Calculated properties

Crystal & Case & Method & Remark & Result \\
\hline
an O dangling bond (backed by one Si) near the interface of SiO2 on Si(001) (model 2) & 3.4 Å into the amorphous SiO2 from interface 2, total charge 0, reaction: O-H + H′2 → O-H′ + HH′ & HSE06 & one path at one site in one model; this method missed its lab check & initial state (IS) energy with the noninteracting neutral passivated defect and H$_{2}$ gas molecule as the reference 0.41 eV; E(TS) w.r.t. isolated passivated site (q = 0) + gas-phase H$_{2}$ 3.02 eV; energy of the final configuration relative to an isolated uncharged passivated centre and one H$_{2}$ molecule in vacuum 0.38 eV \\
monoclinic HfO$_{2}$ & substitutional carbon on the oxygen site, charge +4, at a 3-fold site of O, C1 symmetry, local vibrational mode: the highest of 3, mainly a stretch of O-C & r²SCAN & its lab check passed, but had no case like this & harmonic wavenumber ν̃ 1311 cm-1; ω$_{harm}$ (¹²C → ¹³C at the defect's C) 1280 cm-1; harmonic wavenumber after ¹⁶O → ¹⁸O isotopic substitution of one oxygen atom 1.30 Å from the defect's carbon 1287 cm-1 \\
β-Si$_{3}$N$_{4}$(0001) surface with 6.0 OH groups and 6.0 NH groups per nm² & etch step (*N)2(*NH)SiF + HF(g) + H2O(g) → (*N)2SiF2···*NH2 + H2O(g) (HF adding across the Si-N back bond (to *NH), with H2O as the proton's relay), periodic slab with a lateral area of 1.50 nm² & RPBE//r2SCAN+rVV10 & not checked against measurements; the surface is metastable, as it has a lower form & pre-reaction coadsorption energy of the two molecules (negative values indicate binding) -0.60 eV; ΔE (separated reactants → separated products) 0.82 eV; reaction energy from separated reactants to adsorbed products 0.90 eV; desorption energy E$_{des}$ of the volatile product -0.08 eV \\
the aqueous cleavage of the Ge-Sn bond of Ge(OH)3-SnH3 (a cluster model of GeSn) by water & 3 further explicit waters, in pure water, associative path & r2SCAN-D4/SMD//B3LYP-D4 & this method missed its lab check & relative Gibbs energy of the pre-reactive complex (25 °C, separated reactants as zero) 11.7 kJ/mol; ΔG of the first intermediate (adduct) vs. separated reactants at 25 °C 74.7 kJ/mol; Gibbs energy of the Ge–Sn cleavage transition state (TS2) at 25 °C measured from the reactants at infinite separation 111.9 kJ/mol; Gibbs free energy change at 25 °C from the separated reactants to the second intermediate, with the bond broken and a new group bonded to the central atom 100.8 kJ/mol; Gibbs free energy of TS3 (H transfer) relative to the separated reactants at 25 °C 116.0 kJ/mol; product-complex free energy at 25 °C, referenced to the free reactants 30.1 kJ/mol \\